{"formula": "TiMoSeTe₃", "sg": "#12", "xc": "r2SCAN+rVV10", "E_f [eV/atom]": -0.59}
{"formula": "AgAl", "sg": "#123", "xc": "vdW-DF", "D(E) averaged from about 0.2 eV below to about 0.2 eV above EF [states/eV per atom]": 0.336}
{"formula": "YRh₂PdGa₄", "sg": "#166", "case": "(112̄0)-oriented surface, 10.5 Å thick", "xc": "HSE12s", "remark": "doubtful: it includes the strain energy of another functional's geometry", "specific surface energy [J/m²]": 1.38}
{"formula": "Zn₃S₂Te", "sg": "#44", "xc": "r²SCAN", "average electron effective mass [m_0]": 0.16}